Computed values

crystal; case; theory; theoretical band gap [eV]
Mo1 W1; (001) thin film, ~13 Å slab cut parallel to {110} of the cubic parent structure, with Nb occupying the outermost Mo sites; PBEsol; 0.0